LDA run on half-Heusler YPtBi, under biaxial strain of -4.5% in the (111) plane finished: strain energy = 62.31 meV atom⁻¹, mean in-plane stress σ∥ (positive = tensile) = -9.621 GPa
MACE-MPA-0 (machine-learned potential) run on CLYC (Cs2LiYCl6), under biaxial strain of -1% in the (110) plane finished: strain energy = 0.657 meV atom⁻¹, mean in-plane stress σ∥ (positive = tensile) = -0.350 GPa